At the SevenNet-l3i5 (machine-learned potential) level, a neutral potassium vacancy (VK) in KSe4TeTl (Cm) (28-atom supercell, referenced to the pure elements) shows a defect formation energy of 2.25 eV.
According to TM, a neutral palladium vacancy (VPd) (site 3 of 7) in Ag3Pd13 (Amm2) (supercell size: 32 atoms, chemical potential limit: Pd-rich) (remark: doubtful: it includes the strain energy of another functional's geometry) has a defect formation energy of 1.81 eV.
At the rev-vdW-DF2 level, a neutral selenium vacancy (VSe) in S3SeSn2 (P3m1) (24-atom supercell, referenced to the pure elements) shows a defect formation energy of 1.23 eV.
According to GGA-PBEsol, a neutral iron-on-niobium antisite defect (FeNb) in Fe9Nb2Zr (R-3m) (36-atom supercell, referenced to the pure elements) has a defect formation energy of 1.23 eV.
At the HSE06+D3(BJ) level, a neutral selenium-on-tellurium antisite defect (SeTe) (site 3 of 3) in Hf2Se3TaTe3 (P3m1) (36-atom supercell, referenced to the pure elements) (remark: doubtful: it includes the strain energy of another functional's geometry) shows a defect formation energy of -0.77 eV.
At the LDA level, a neutral C interstitial in Ti2PtCu (P4/mmm) (32-atom cell, from the pure elements) (remark: doubtful: it includes the strain energy of another functional's geometry) shows a defect formation energy of -0.83 eV.
According to PET-OMat-S (machine-learned potential), a neutral rhodium vacancy (Vac_Rh) in CuRhV6 (Pm-3) (32-atom supercell, referenced to the pure elements) has a defect formation energy of 3.69 eV.
At the HSE level, a neutral interstitial nitrogen atom (N_i) in AlPt3Si4Y2 (P-4m2) (30-atom supercell, referenced to the pure elements) (remark: doubtful: it includes the strain energy of another functional's geometry) shows a defect formation energy of 0.51 eV.
According to HSE, a neutral lead-on-strontium antisite defect (PbSr) in PbSe5Sr4 (I4/m) (30-atom supercell, referenced to the pure elements) has a defect formation energy of 3.35 eV.
According to r²SCAN, a neutral indium vacancy (VIn) in Au2CoInPd (P3m1) (30-atom supercell, referenced to the pure elements) has a defect formation energy of 2.10 eV.
According to N12, a neutral germanium vacancy (VGe) (site 2 of 4) in Ge5Ni5Pt3Si3 (Cm) (32-atom supercell, referenced to the pure elements) (remark: doubtful: it includes the strain energy of another functional's geometry) has a defect formation energy of 2.21 eV.
According to SevenNet-l3i5 (machine-learned potential), a neutral Ga-on-Co antisite in Y2Co2Ga (P4/mbm) (30-atom cell, from the pure elements) has a defect formation energy of -0.56 eV.
According to BEEF-vdW, a neutral scandium vacancy (VSc) in HfN4ScZr2 (P2/m) (32-atom supercell, referenced to the pure elements) (remark: doubtful: it includes the strain energy of another functional's geometry) has a defect formation energy of 3.41 eV.
At the SevenNet-l3i5 (machine-learned potential) level, a neutral selenium-on-tellurium antisite defect (SeTe) (site 2 of 3) in Cd6S2SeTe3 (P3m1) (36-atom supercell, referenced to the pure elements) shows a defect formation energy of -0.39 eV.
At the PET-MAD-S 1.6 (machine-learned potential) level, a neutral sulfur vacancy (VS) (site 4 of 4) in Ga3In3S8 (Imm2) (28-atom supercell, referenced to the pure elements) shows a defect formation energy of 1.54 eV.
According to PET-OMAD-S (machine-learned potential), a neutral bismuth vacancy (VBi) in Bi2MgZr6 (P31m) (27-atom supercell, referenced to the pure elements) has a defect formation energy of 3.05 eV.
At the GGA-PBEsol level, a neutral antimony vacancy (VSb) (4-fold site) in Ba2Pd4Sb3Sn (P-4m2) (30-atom supercell, referenced to the pure elements) shows a defect formation energy of 2.12 eV.
According to HSE06+D3(BJ), a neutral tellurium vacancy (VTe) in Hf2Se3Te (Pm) (24-atom supercell, referenced to the pure elements) (remark: doubtful: it includes the strain energy of another functional's geometry) has a defect formation energy of 3.45 eV.
At the r²SCAN+SOC level, a neutral Zr interstitial in Zr4Bi3 (I-43d) (28-atom cell, Zr-rich) (remark: doubtful: it includes the strain energy of another functional's geometry) shows a defect formation energy of 2.57 eV.
According to r²SCAN, a neutral palladium-on-iridium antisite defect (PdIr) in IrPd3 (I4/mmm) (supercell size: 32 atoms, chemical potential limit: Ir-rich) has a defect formation energy of -0.92 eV.
At the LDA level, a neutral sulfur-on-cadmium antisite defect (SCd) (site 5 of 6) in Cd8S7Se (Pmm2) (32-atom supercell, referenced to the pure elements) (remark: doubtful: it includes the strain energy of another functional's geometry) shows a defect formation energy of 2.89 eV.
According to AM05, a neutral Pd vacancy (10-fold site) in ScPdSn (P-62c) (36-atom cell, from the pure elements) (remark: doubtful: it includes the strain energy of another functional's geometry) has a defect formation energy of 2.38 eV.
According to HSE, a neutral Pb vacancy in ScPb2BiO6 (P21/c) (40-atom cell, from the pure elements) (remark: doubtful: it includes the strain energy of another functional's geometry) has a defect formation energy of 3.78 eV.
At the mBEEF level, a neutral Mo vacancy (site 2 of 2) in NbMo2Se2Te4 (P3m1) (36-atom cell, from the pure elements) (remark: doubtful: it includes the strain energy of another functional's geometry) shows a defect formation energy of 3.10 eV.
At the GGA-PBEsol level, a neutral P vacancy (next to 1 Al, 2 Ga and 1 In) in InGa2Al2P5 (Cm) (30-atom cell, from the pure elements) shows a defect formation energy of 3.25 eV.
At the HSE level, a neutral interstitial hydrogen atom (H_i) in Pd8Rh (I4/mmm) (supercell size: 27 atoms, chemical potential limit: Rh-rich) (remark: doubtful: it includes the strain energy of another functional's geometry) shows a defect formation energy of -0.25 eV.
At the GGA-PBEsol level, a neutral nickel vacancy (VNi) in Fe2NNiZn (P4/mmm) (30-atom supercell, referenced to the pure elements) shows a defect formation energy of 0.89 eV.
At the SevenNet-0 (machine-learned potential) level, a neutral Nb-on-Ta antisite in TiTaNbIr (F-43m) (32-atom cell, from the pure elements) shows a defect formation energy of 0.16 eV.
According to r²SCAN+D4, a neutral selenium vacancy (VSe) (site 7 of 7) in In8SSe7 (P3m1) (48-atom supercell, referenced to the pure elements) (remark: doubtful: it includes the strain energy of another functional's geometry) has a defect formation energy of 2.62 eV.
According to HSE, a neutral interstitial hydrogen atom (H_i) in CuO6SrTe (P312) (27-atom supercell, referenced to the pure elements) (remark: doubtful: it includes the strain energy of another functional's geometry) has a defect formation energy of -3.36 eV.
According to r²SCAN+SOC, a neutral zirconium-on-zinc antisite defect (ZrZn) (next to 4 Al, 4 Zn and 4 Zr) in Al3Zn3Zr2 (Pmmm) (32-atom supercell, referenced to the pure elements) has a defect formation energy of 1.42 eV.
At the GGA-PBEsol level, a neutral tin vacancy (VSn) (site 1 of 4) in Sn7Y3 (Cmmm) (supercell size: 30 atoms, chemical potential limit: Y-rich) shows a defect formation energy of -0.19 eV.